Computed values

When the reaction SiH2Cl2(g) → SiHCl2* + H* (dissociative adsorption) at the two atoms of one dimer (bare Si and bare Si) on otherwise H-covered Si(001)-2×1 (2.36 nm² cell) is calculated with HSE06-D3(BJ)//r2SCAN+rVV10 with a CCSD(T) cluster correction (remark: r2SCAN+rVV10 missed its lab check on barriers), the energy barrier measured from the adsorbed state is 0.20 eV, the transition-state energy relative to the separated reactants is -0.10 eV, the E_a,rev is 2.37 eV and the max(E_j − E_i) over all states i and later states j of the reaction path is 0.20 eV. When the reaction O-H* + O-AlEt2* → (O)2AlEt* + C2H6 (later ligand exchange; following O-H* + AlEt3 → O-AlEt2* + C2H6; the grafted Al is bonded to one O and one OH of the surface) on amorphous SiO₂ surface with an OH density of 4.1 nm⁻² (A = 1.45 nm² per surface cell) is calculated with rev-vdW-DF2//r2SCAN+rVV10 (remark: r2SCAN+rVV10 missed its lab check on barriers; a higher saddle may lie on the way; one patch of a glass that a learned potential made), the activation barrier is 0.49 eV and the reverse activation barrier measured from the adsorbed final state is 1.64 eV.